Simulation summary

Compound & Symmetry & System & Functional & Remark & Result \\
\hline
(010) Ag2CdSiSeTe3 surface & Cm & 13.1 Å film & HSE & - & EA 4.2 eV \\
Pd3NiSi3Ge & Pm & - & PET-OMat-S (machine-learned potential) & - & formation energy per atom -0.5 eV/atom \\
CoPt2Ni3 & P-3m1 & - & EAM (force field) & - & shear modulus (VRH average) 60.50 GPa; E_VRH 163.9 GPa; C11 282.5 GPa; C12 150.3 GPa; C13 131.2 GPa; C33 303.4 GPa \\
Cs2TaOCl5 & I4mm & - & DD-r2SCANH & - & calculated largest gap near EF 6.016 eV; calculated HOMO-LUMO energy gap ΔEHL 6.016 eV \\
Cu2Sb-type manganese aluminum germanide & P4/nmm & antimony substituting for aluminum, 1 in 8 & GGA-PBEsol & - & DOS within ~0.4 eV of EF 0.603 states/eV per atom; spin polarisation near the Fermi level -47.88 %; net magnetic moment of the simulation cell (spin only) 11.45 μB; largest local magnetic moment (spin contribution) 1.598 μB \\
Mg3RuPd2In2Ge & Amm2 & - & r²SCAN & - & transverse sound velocity vt of the polycrystalline aggregate 2.320 km s⁻¹; θD from elastic constants 297.4 K \\
RhTeCl & C2/m & freestanding sheet, 1 layer & r2SCAN+D3(BJ) & - & cleavage energy Ecl 0.3 J m⁻² \\
HfNiSi2 & P4/nmm & cobalt substituting for nickel, 1 in 8 & GGA-PBEsol & - & ΔE_sub 0.0 eV \\
BaIr & P63/mmc & palladium substituting for iridium (site 1 of 2), 1 in 16 & GGA-PBEsol & - & DOS within ~0.4 eV of EF 1.112 states/eV per atom \\
Ta2Al & I4/mcm & (101) surface, 13.9 Å film & GGA-PBEsol & - & surface energy per unit area 2.6 J m⁻² \\
MnCo6P4 & P-6m2 & - & WC & - & DOS within ~0.4 eV of EF 0.611 states/eV per atom; spin polarisation near the Fermi level -26.54 %; largest local magnetic moment (spin contribution) 3.487 μB \\
Cr2Rh2C & - & (10-11) film, about 9 Å thick (on the ordered crystal's own axes), with Mo for the outermost Cr & GGA-PBEsol & - & electron work function 4.5 eV \\
La4Pd2Ag5 & P2/m & - & mBEEF & - & DOS within ~0.4 eV of EF 0.663 states/eV per atom \\
(100) YRhBi2 surface & P4/nmm & 9.0 Å film & r²SCAN & - & DOS within ~0.2 eV of EF 0.399 states/eV per atom \\
In2PbF4 & - & neutral Pb vacancy in a sheet, 28-atom cell & GGA-PBEsol & doubtful: the moment doesn't fit the electron count, so bands are partly filled on this k-mesh & net magnetic moment of the simulation cell (spin only) 1.111 μB; largest local magnetic moment (spin contribution) 0.161 μB \\
NbO (niobium(II) oxide) & Pm-3m & manganese substituting for niobium, 1 in 12 & HISS & - & net magnetic moment of the simulation cell (spin only) 3.523 μB; largest local magnetic moment (spin contribution) 4.072 μB \\
Ca2HgI4 & R-3m & - & DD-r2SCANH+SOC & - & calculated largest gap near EF 4.897 eV; calculated HOMO-LUMO energy gap ΔEHL 4.897 eV \\
NbW3 & P42/mmc & neutral vacancy on the tungsten sublattice (12-fold site), 32-atom cell, Nb-rich & r2SCAN+D3(BJ) & - & ΔEf 4.0 eV \\
Ba3ReO6 & I4/m & - & GGA-PBEsol & - & total magnetic moment per atom 0.0 Bohr magnetons per atom \\
TaGeTe4 & - & silicon substituting for germanium in a sheet, 1 in 6 & HSE & doubtful: the cells may differ in a second way, such as a distortion that only some of them made, so their differences needn't come from the stated change & DOS within ~0.4 eV of EF 0.190 states/eV per atom \\
(100) Rb2PdH4 surface & I4/mmm & 12.0 Å film & r²SCAN & - & ionization energy 4.7 eV \\
(010) LiC2HO2 surface & P-1 & 14.1 Å film & r2SCAN+rVV10 & - & EA 3.2 eV \\
Y2MnSe4 & I41/amd & In substituting for Mn, 1 in 4 & r²SCAN & - & ΔE_sub 1.0 eV \\
MgVO2 & I41/amd & zirconium substituting for vanadium, 1 in 8 & GGA-PBEsol & doubtful: the moment doesn't fit the electron count, so bands are partly filled on this k-mesh & net magnetic moment of the simulation cell (spin only) 2.399 μB; largest local magnetic moment (spin contribution) 1.970 μB \\
RuRh3Al8 & Immm & - & GGA-PBEsol & doubtful: it relaxed to a cell whose proportions differ from the given one's by over 8% & cell volume per atom 14 Å³ per atom \\
(010) CaZnAs surface & C2/m & 4.2 Å film & r²SCAN & - & EA 2.7 eV \\
Sr3MgP & Pm-3m & arsenic substituting for phosphorus, 1 in 8 & r²SCAN & - & DOS within ~0.4 eV of EF 0.810 states/eV per atom \\
V3WAl2C2 & P3m1 & neutral vacancy on the tungsten sublattice, 32-atom cell & DFT-LDA & - & DOS within ~0.4 eV of EF 0.531 states/eV per atom \\
IrCo2Cu2Al5 & C2/m & - & r²SCAN & - & formation energy per atom -0.4 eV/atom \\
hexagonal tungsten mononitride & P-6m2 & zinc substituting for tungsten, 1 in 18 & r2SCAN+SOC & doubtful: it includes the strain energy of another functional's geometry & ΔE_sub -1.1 eV \\
Cu2BSe3 & Cmc21 & - & PET-OMAD-S (machine-learned potential) & - & K0 86 GPa \\
BaSi2 (barium silicide) & P6/mmm & - & mTASK & - & DOS within ~0.4 eV of EF 0.413 states/eV per atom \\